DFT results

DFT (r2SCAN) gives Gd1 Na3 O3 (Pm-3m) a formation energy of -2.25 eV per atom.